Computed values

Compound	System	Method	Bonded F–B distance [angstrom]	r(F_ads–Mg_surf) [angstrom]	Height above the topmost non-hydrogen atom of the adsorbate-free surface [angstrom]
MgO(100) (clean surface)	F atom (bonded to B, and to Mg of the surface; one of 2 alike) of intact adsorbed BF3, surface concentration Γ = 0.71 nm⁻²	r²SCAN+rVV10	1.43	2.06	2.0